[r2SCAN+rVV10] ZnV2O2F8 [P-1]: average electron effective mass = 17.00 m0
[DFT (r2SCAN)] CaBiRuO6 [P-31c]: electric field gradient Vzz at O = -7.66 ×10²¹ V/m², O quadrupolar asymmetry parameter ηQ = 0.88, modulus of the oxygen nuclear quadrupole coupling e²Qq/h = 4.74 MHz, highest ν_NQR(O) = 1.28 MHz
[hybrid DFT (HSE06)] K3In3SnS8 [R-3m, rhombohedral]: theoretical smallest direct gap = 2.50 eV, theoretical Eg (with SOC) = 2.34 eV, theoretical SOC-corrected minimum direct gap = 2.48 eV
[r2SCAN+SOC] Sr3(BO3)P [P63/mmc]: valence-band spin splitting = 0.00 meV, spin-splitting parameter α of the valence band = 0.00 eV Å, conduction-band spin splitting Δc = 0.00 meV, coefficient α of the linear-in-k spin splitting in the conduction band = 0.00 eV Å